| crystal | space group | case | theory | result |
|---|---|---|---|---|
| ordered Ga1.5Al0.5O3 | Cm, No. 8 | - | DFT-PBEsol | average electron effective mass 0.27 m_0 |
| ordered MoS0.5Se0.75Te0.75 | P3m1, No. 156 | - | DFT-PBE | computed electronic band gap 0.00 eV |
| Cd2SeSO8 | Amm2, No. 38 | lattice fixed to that of Cu2SeSO8 | DFT-PBEsol | computed minimum direct band gap 3.002 eV |
| ordered Sc0.5Al0.5N | P4/mmm, No. 123 | - | DFT-PBEsol | VRH shear modulus G 177.7 GPa; Hill-averaged Young's modulus 422.9 GPa; second-order elastic constant C11 487.7 GPa; second-order elastic constant C12 65.00 GPa; second-order elastic constant C13 133.3 GPa |